With rev-vdW-DF2, we obtain for CH3CH(CH3)NCH2 adsorbed on Ni/Si-terminated NiSi(010) (axes b < a < c) (remark: this method missed its lab check on binding energies) an adsorption Gibbs free energy ΔG_ads(T, p) at T = 200 °C and p = 10 Pa, harmonic approximation of -1.10 eV, an adsorption Gibbs free energy ΔG_ads(T, p) at T = 300 °C and p = 10 Pa, harmonic approximation of -0.81 eV and an adsorption Gibbs free energy ΔG_ads(T, p) at T = 400 °C and p = 10 Pa, harmonic approximation of -0.53 eV.

Calculations on AlHF2 adsorbed on Ru(0001) with r²SCAN+rVV10//rev-vdW-DF2 (remark: the same calculation in rev-vdW-DF2 missed its lab check on binding energies) yield an adsorption Gibbs free energy ΔG_ads(T, p) at T = 200 °C and p = 10 Pa, harmonic approximation of -1.62 eV, an adsorption Gibbs free energy ΔG_ads(T, p) at T = 300 °C and p = 10 Pa, harmonic approximation of -1.37 eV and an adsorption Gibbs free energy ΔG_ads(T, p) at T = 400 °C and p = 10 Pa, harmonic approximation of -1.12 eV.

With r²SCAN+rVV10//rev-vdW-DF2, we obtain for F_ad on Mo(111) (remark: the same calculation in rev-vdW-DF2 missed its lab check on binding energies) an adsorption Gibbs free energy ΔG_ads(T, p) at T = 200 °C and p = 10 Pa, harmonic approximation of -4.25 eV, an adsorption Gibbs free energy ΔG_ads(T, p) at T = 300 °C and p = 10 Pa, harmonic approximation of -4.05 eV and an adsorption Gibbs free energy ΔG_ads(T, p) at T = 400 °C and p = 10 Pa, harmonic approximation of -3.85 eV.

With RPBE//rev-vdW-DF2, we obtain for AlCp adsorbed on Al/Rh-terminated RhAl(110) (remark: the same calculation in rev-vdW-DF2 missed its lab check on binding energies) an adsorption Gibbs free energy ΔG_ads(T, p) at T = 200 °C and p = 10 Pa, harmonic approximation of -1.16 eV, an adsorption Gibbs free energy ΔG_ads(T, p) at T = 300 °C and p = 10 Pa, harmonic approximation of -0.92 eV and an adsorption Gibbs free energy ΔG_ads(T, p) at T = 400 °C and p = 10 Pa, harmonic approximation of -0.68 eV.

Calculations on CuI adsorbed on θ-CuAl₂(001) with Al termination with optB88-vdW//rev-vdW-DF2 (remark: the same calculation in rev-vdW-DF2 missed its lab check on binding energies) yield an adsorption Gibbs free energy ΔG_ads(T, p) at T = 200 °C and p = 10 Pa, harmonic approximation of -1.97 eV, an adsorption Gibbs free energy ΔG_ads(T, p) at T = 300 °C and p = 10 Pa, harmonic approximation of -1.73 eV and an adsorption Gibbs free energy ΔG_ads(T, p) at T = 400 °C and p = 10 Pa, harmonic approximation of -1.49 eV.

Calculations on CH₃OH on Al-terminated Al₃Ta(110) with optB88-vdW//rev-vdW-DF2 (remark: the same calculation in rev-vdW-DF2 missed its lab check on binding energies) yield an adsorption Gibbs free energy ΔG_ads(T, p) at T = 200 °C and p = 10 Pa, harmonic approximation of 0.43 eV, an adsorption Gibbs free energy ΔG_ads(T, p) at T = 300 °C and p = 10 Pa, harmonic approximation of 0.66 eV and an adsorption Gibbs free energy ΔG_ads(T, p) at T = 400 °C and p = 10 Pa, harmonic approximation of 0.89 eV.

With rev-vdW-DF2, we obtain for SiCl₃I adsorbate on the silicon-terminated (112) face of tetragonal-phase MoSi₂ (remark: this method missed its lab check on binding energies) an adsorption Gibbs free energy ΔG_ads(T, p) at T = 200 °C and p = 10 Pa, harmonic approximation of 0.76 eV, an adsorption Gibbs free energy ΔG_ads(T, p) at T = 300 °C and p = 10 Pa, harmonic approximation of 1.01 eV and an adsorption Gibbs free energy ΔG_ads(T, p) at T = 400 °C and p = 10 Pa, harmonic approximation of 1.26 eV.

With rev-vdW-DF2, we obtain for HCN adsorbed on the N-terminated (10-11) surface of ε-TaN (remark: this method missed its lab check on binding energies) an adsorption Gibbs free energy ΔG_ads(T, p) at T = 200 °C and p = 10 Pa, harmonic approximation of -2.02 eV, an adsorption Gibbs free energy ΔG_ads(T, p) at T = 300 °C and p = 10 Pa, harmonic approximation of -1.76 eV and an adsorption Gibbs free energy ΔG_ads(T, p) at T = 400 °C and p = 10 Pa, harmonic approximation of -1.50 eV.

Calculations on Ti(N(CH3)2)3Cp adsorbed on Si-terminated TiSi(210) (axes b < c < a) with r²SCAN+rVV10//rev-vdW-DF2 (remark: the same calculation in rev-vdW-DF2 missed its lab check on binding energies) yield an adsorption Gibbs free energy ΔG_ads(T, p) at T = 200 °C and p = 10 Pa, harmonic approximation of 0.26 eV, an adsorption Gibbs free energy ΔG_ads(T, p) at T = 300 °C and p = 10 Pa, harmonic approximation of 0.58 eV and an adsorption Gibbs free energy ΔG_ads(T, p) at T = 400 °C and p = 10 Pa, harmonic approximation of 0.89 eV.

Calculations on SiH3OC(CH3)(CHC(CH3)(O)) adsorbed on Si-terminated NiSi2(111) with r²SCAN+rVV10//rev-vdW-DF2 (remark: the same calculation in rev-vdW-DF2 missed its lab check on binding energies; a lower, chelated state may have been missed) yield an adsorption Gibbs free energy ΔG_ads(T, p) at T = 200 °C and p = 10 Pa, harmonic approximation of -0.50 eV, an adsorption Gibbs free energy ΔG_ads(T, p) at T = 300 °C and p = 10 Pa, harmonic approximation of -0.19 eV and an adsorption Gibbs free energy ΔG_ads(T, p) at T = 400 °C and p = 10 Pa, harmonic approximation of 0.11 eV.

Calculations on WBr4 adsorbed on Si-terminated tetragonal WSi2(112) with rev-vdW-DF2 (remark: this method missed its lab check on binding energies; the surface itself rearranges) yield an adsorption Gibbs free energy ΔG_ads(T, p) at T = 200 °C and p = 10 Pa, harmonic approximation of -1.81 eV, an adsorption Gibbs free energy ΔG_ads(T, p) at T = 300 °C and p = 10 Pa, harmonic approximation of -1.52 eV and an adsorption Gibbs free energy ΔG_ads(T, p) at T = 400 °C and p = 10 Pa, harmonic approximation of -1.24 eV.

Calculations on SiCl₂I₂/δ-Ni₂Si(100) (Ni-terminated, axes b < a < c) with rev-vdW-DF2 (remark: this method missed its lab check on binding energies; some starts fell apart, so it may be short-lived) yield an adsorption Gibbs free energy ΔG_ads(T, p) at T = 200 °C and p = 10 Pa, harmonic approximation of -0.32 eV, an adsorption Gibbs free energy ΔG_ads(T, p) at T = 300 °C and p = 10 Pa, harmonic approximation of -0.05 eV and an adsorption Gibbs free energy ΔG_ads(T, p) at T = 400 °C and p = 10 Pa, harmonic approximation of 0.22 eV.

With rev-vdW-DF2, we obtain for AlI on Al-terminated Al₃Ti(110) (remark: this method missed its lab check on binding energies) an adsorption Gibbs free energy ΔG_ads(T, p) at T = 200 °C and p = 10 Pa, harmonic approximation of -0.98 eV, an adsorption Gibbs free energy ΔG_ads(T, p) at T = 300 °C and p = 10 Pa, harmonic approximation of -0.73 eV and an adsorption Gibbs free energy ΔG_ads(T, p) at T = 400 °C and p = 10 Pa, harmonic approximation of -0.49 eV.

With r²SCAN+rVV10//rev-vdW-DF2, we obtain for Al(N(CH3)2)2(EtCp) adsorbed on Al-terminated RuAl(100) (remark: the same calculation in rev-vdW-DF2 missed its lab check on binding energies) an adsorption Gibbs free energy ΔG_ads(T, p) at T = 200 °C and p = 10 Pa, harmonic approximation of -1.54 eV, an adsorption Gibbs free energy ΔG_ads(T, p) at T = 300 °C and p = 10 Pa, harmonic approximation of -1.17 eV and an adsorption Gibbs free energy ΔG_ads(T, p) at T = 400 °C and p = 10 Pa, harmonic approximation of -0.81 eV.

Calculations on cyclic CH₂CH₂CH₂CH₂CHCH adsorbed on the Ir(111) surface with r²SCAN+rVV10//rev-vdW-DF2 (remark: the same calculation in rev-vdW-DF2 missed its lab check on binding energies) yield an adsorption Gibbs free energy ΔG_ads(T, p) at T = 200 °C and p = 10 Pa, harmonic approximation of -0.42 eV, an adsorption Gibbs free energy ΔG_ads(T, p) at T = 300 °C and p = 10 Pa, harmonic approximation of -0.14 eV and an adsorption Gibbs free energy ΔG_ads(T, p) at T = 400 °C and p = 10 Pa, harmonic approximation of 0.13 eV.

Calculations on CuF adsorbed on Cu(111) with RPBE//rev-vdW-DF2 (remark: the same calculation in rev-vdW-DF2 missed its lab check on binding energies) yield an adsorption Gibbs free energy ΔG_ads(T, p) at T = 200 °C and p = 10 Pa, harmonic approximation of -0.62 eV, an adsorption Gibbs free energy ΔG_ads(T, p) at T = 300 °C and p = 10 Pa, harmonic approximation of -0.38 eV and an adsorption Gibbs free energy ΔG_ads(T, p) at T = 400 °C and p = 10 Pa, harmonic approximation of -0.15 eV.